Simulation summary

* lutetium bismuth oxide LuBi3O6 [Ia-3]: r2SCAN bulk elastic modulus 124 GPa
* lanthanum copper silicide La2CuSi2 [C2/m]: r2SCAN E_form -0.70 eV/atom